Computed values

According to r2SCAN meta-GGA, the (100) surface of FrGaSSe [P-1] (16.6 Å film) has an electron affinity (EA) of 2.59 eV.
At the DFT (PBEsol) level, a (11-20)-oriented surface of Pb3CdTe4 [R-3m, no. 166] (11.2 Å film) shows an electron affinity (EA) of 4.09 eV.
According to HISS, a (010)-oriented surface of CuZnGaSe3 [Cm, no. 8] (4.0 Å film) has an electron affinity (EA) of 3.15 eV.
According to HLE17, a (11-20)-oriented surface of Mg2PbS3 [P-3m1, no. 164] (7.6 Å film) has an electron affinity (EA) of 3.84 eV.
At the HISS level, the (11-20) surface of Al2B3P4As [R3m] (3.5 Å film) shows an electron affinity (EA) of 4.27 eV.
At the N12 level, a (11-20)-oriented surface of ordered Hg0.25Zn0.75Se [P3m1, no. 156] (6.1 Å film) shows an electron affinity (EA) of 3.73 eV.
At the HSE06 hybrid DFT level, the (010) surface of CdZnO2 [Cmc21] (6.3 Å film) shows an electron affinity (EA) of 4.51 eV.
At the HSE06 hybrid DFT level, the (001) surface of CsAgCl2 [P4/nmm] (9.7 Å film) shows an electron affinity (EA) of 2.25 eV.